| Formula | Space group | Method | Interband ε2 (0.5 eV) | Interband ε2 (0.75 eV) | Interband ε2 (1 eV) | Interband ε2 (1.25 eV) | Interband ε2 (1.5 eV) | Interband ε2 (2 eV) |
|---|---|---|---|---|---|---|---|---|
| Sc3MgCu4 | R-3m | r2SCAN | 106 | 39 | 22 | 13 | 7.8 | 6.6 |